Calculated properties

CaNb₂O₄ (100) (Pbcm) with a ZnTe (100) (F4̄3m) overlayer was studied in r2SCAN+rVV10, where its ideal work of separation equals 0.93 J/m2, its shortest film–substrate distance equals 2.52 angstrom and its interface dipole potential equals 0.10 eV.
Within DFT (r2SCAN), Te in Ta at 600 K is found to have a free energy of grain boundary segregation of -0.947 eV, a most negative segregation energy of -0.796 eV and a volume increase per atom of solute in solid solution of 2.776 Å3.
Within DFT (r2SCAN), Al₂O₃ with a crystalline ZrN metal gate, interfacial oxygen 2 nm⁻² (remark: a learned potential made the glass) is found to have an electrode work function (WF) after interface cleavage of 4.605 eV and an ideal work of separation with unrelaxed surfaces of 3.510 J/m2.
Cu(111) on Al2O3(11−20) (corundum structure) was studied in r2SCAN+rVV10 (remark: this method failed a lab check: a work of adhesion's change between two substrates), where its ideal work of separation equals 1.09 J/m2, its Wad (capped at 2γ_metal) equals 1.09 J/m2 and its contact angle equals 114 deg. In experiments on Cu on Al2O3 (a-Al2O3), the work of adhesion is 0.49 J/m² (liquid metal).
Within r2SCAN+rVV10, Ga₂O₃ (100) (C2/m) on SnO₂ (101) (P4₂/mnm) (remark: this method missed its lab check) is found to have a hole barrier from Ga₂O₃ into SnO₂ of 0.04 eV.
antimonene on HgI2 was studied in HSE06 with r2SCAN's spin-orbit shift, where its calculated bandgap of HgI₂ equals 2.560 eV and its calculated bandgap of antimonene equals 1.466 eV.
Rh (111)/GeO₂ (100) (rutile structure) was studied in r2SCAN+rVV10 (remark: this method failed a lab check: a work of adhesion's change between two substrates), where its ideal work of separation equals 1.10 J/m2, its Wad (capped at 2γ_metal) equals 1.10 J/m2 and its contact angle equals 126 deg.
RbLaSe₂ (0001) (R3̄m) with a La₂O₃ (0001) (P3̄m1) overlayer was studied in r2SCAN+rVV10, where its ideal work of separation equals 0.18 J/m2, its shortest film–substrate distance equals 2.98 angstrom and its interface dipole potential equals 0.31 eV.
Within r2SCAN+rVV10 with HSE06 band edges, RuSi (100) (P2₁3) on InSe (0001) (R3m) is found to have a hole barrier from RuSi into InSe of 0.94 eV and an electron barrier from InSe into RuSi of 0.52 eV.
Fm-3m Ni(111) on Pnnm RuP2(010) was studied in r2SCAN+rVV10 (remark: this method failed a lab check: work of separation), where its ideal work of separation equals 3.30 J/m2.
AlGaN₂ (010) (Pmc2₁) [wurtzite (10-10)] with a Ba₂TiSi₂O₈ (110) (P4bm) overlayer was studied in r2SCAN+rVV10, where its ideal work of separation equals 1.32 J/m2, its shortest film–substrate distance equals 1.87 angstrom and its interface dipole potential equals 0.20 eV.
Within r2SCAN with HSE06 band edges, crystalline W3HfN4 on amorphous HfSiO4 with 7 O/nm² between them (remark: a learned potential made the glass; doubtful) is found to have a hole barrier height of 3.299 eV.
Ru (0001)/HfO₂ (111) (baddeleyite structure) was studied in r2SCAN+rVV10 (remark: this method failed a lab check: a work of adhesion's change between two substrates), where its ideal work of separation equals 1.48 J/m2, its Wad (capped at 2γ_metal) equals 1.48 J/m2 and its contact angle equals 123 deg.
Within r2SCAN with HSE06 band edges, Ir3Be on amorphous HfO2 (remark: a learned potential made the glass; doubtful) is found to have a hole barrier height of 3.403 eV.
Within r2SCAN with HSE06 band edges, Ta5B6 on β-Ga2O3(001) (remark: this method failed its lab check) is found to have an electron barrier height of -0.05 eV and a hole barrier height of 4.23 eV.
Within HSE06 with spin–orbit coupling, InAs/AlSb on InAs0.9375P0.0625(001) is found to have an electron barrier from InAs into AlSb of 1.331 eV, a hole barrier from InAs into AlSb of -0.236 eV, a calculated bandgap of InAs of 0.306 eV and a calculated bandgap of AlSb of 1.400 eV. When the interface of AlSb with InAs is measured, the conduction band offset is 1.35 eV (in size). When the interface of InAs with AlSb is measured, the valence band offset is 0.11 eV (AlSb's edge is the higher, 300 K).
ScNiBi (110) (F4̄3m) with an YF₃ (010) (Pnma) overlayer was studied in r2SCAN+rVV10, where its ideal work of separation equals 0.69 J/m2, its shortest film–substrate distance equals 2.15 angstrom and its interface dipole potential equals -0.32 eV.
Within r2SCAN+rVV10, Pm-3n W(110) on Pm-3m RuAl(110) is found to have an ideal work of separation of 4.98 J/m2, a shortest film–substrate distance of 2.40 angstrom and a ΔΦ (W relative to RuAl) of -0.10 eV.
Within r2SCAN+rVV10, GeTe (111) (Fm3̄m) with a ScGe (010) (Cmcm) overlayer is found to have a shortest film–substrate distance of 2.48 angstrom and an interface dipole potential of -1.48 eV.
the junction between β-Ga₂O₃ and β-Al₁.₅Ga₀.₅O₃ grown on β-Al₁.₂₅In₀.₂₅Ga₀.₅O₃(2̄01) was studied in a dielectric-dependent hybrid with spin–orbit coupling (remark: this method failed a lab check: barrier for holes), where its hole barrier from β-Ga₂O₃ into β-Al₁.₅Ga₀.₅O₃ equals 0.390 eV.
Within r2SCAN+rVV10, V₂O₅ (001) (P2₁/m) with a MoS₂ (0001) (P6₃/mmc) overlayer is found to have an ideal work of separation of 0.21 J/m2, a shortest film–substrate distance of 2.89 angstrom and an interface dipole potential of -1.63 eV.
the junction between SrSnO₃ and LaScO₃ grown on LaScO₃(001) was studied in a dielectric-dependent hybrid with spin–orbit coupling, where its hole barrier from SrSnO₃ into LaScO₃ equals -0.590 eV, its calculated bandgap of SrSnO₃ equals 4.255 eV and its calculated bandgap of LaScO₃ equals 6.168 eV.
Bi (0001)/Li₂O (110) (antifluorite structure) was studied in r2SCAN+rVV10 (remark: this method failed a lab check: a work of adhesion's change between two substrates), where its ideal work of separation equals 0.34 J/m2, its Wad (capped at 2γ_metal) equals 0.34 J/m2 and its contact angle equals 85 deg.
Within DFT (r2SCAN), Na deposited on Ga₂AsSb (001) is found to have an interface energy per unit area of -0.93 J/m2.
Within r2SCAN with HSE06 band edges, VGe₂ deposited on 6H-SiC (0001̄) (remark: this method failed its lab check) is found to have an electron barrier height of 1.69 eV and a hole barrier height of 1.22 eV.
Within r2SCAN+rVV10 with HSE06 band edges, W (110)/ZrO₂ (210) (polar orthorhombic hafnia structure) is found to have an electron barrier height of 1.75 eV.
Ta₂O₅ (100) (C2/c) with a BaNiO₃ (101̄0) (P6₃/mmc) overlayer was studied in r2SCAN+rVV10, where its ideal work of separation equals 0.96 J/m2, its shortest film–substrate distance equals 2.23 angstrom and its interface dipole potential equals -2.92 eV.
RbNdSe₂ (101̄4) (R3̄m) with a GaP (110) (F4̄3m) overlayer was studied in r2SCAN+rVV10, where its ideal work of separation equals 0.36 J/m2, its shortest film–substrate distance equals 2.56 angstrom and its interface dipole potential equals 1.07 eV.
LaOF (001) (P4/nmm) on SiC (110) (F4̄3m) was studied in r2SCAN+rVV10 with HSE06 band edges, where its hole barrier from LaOF into SiC equals -2.61 eV and its electron barrier from SiC into LaOF equals 1.56 eV.
Within r2SCAN+rVV10, K (110)/ZrO₂ (101) (tetragonal zirconia structure) is found to have an interface spacing of 2.33 angstrom.
Within DFT (r2SCAN), C54-TiSi₂(010)//Si(001) interface, As on Si site (at a coverage of 1.35 × 10¹⁴ atoms cm⁻²) (remark: an idealized interface; this method failed its lab check) is found to have an n-type Schottky barrier height of 0.27 eV and a p-type Schottky barrier height of 0.51 eV.
a Zn (0001) contact to monolayer WS₂ was studied in r2SCAN+rVV10 with HSE06 band edges (remark: this method failed a lab check: a barrier's change between two contacts, against spectra), where its electron barrier height equals 0.624 eV and its hole barrier height equals 1.442 eV.